Q: What does r2SCAN give for the (001) surface of CaSc4Pd5 (P4/mmm) (ending in half a plane of Ca over Pd)?
A: The workfunction is 2.25 eV.

Q: What does r2SCAN give for a (1 1 0)-oriented Ta3W surface (Cmmm) (outermost layer TaW, subsurface 2 Ta)?
A: The workfunction is 4.07 eV.

Task: estimate the r2SCAN result for a (0 1 0)-oriented In2IrNd surface (Cmcm) (outermost layer Nd, subsurface 2 In).
Answer: workfunction 3.15 eV

Q: What does r2SCAN give for a (1 0 0)-oriented AlCaPd surface (Pbcm) (outermost layer Ca, subsurface Pd)?
A: The workfunction is 2.63 eV.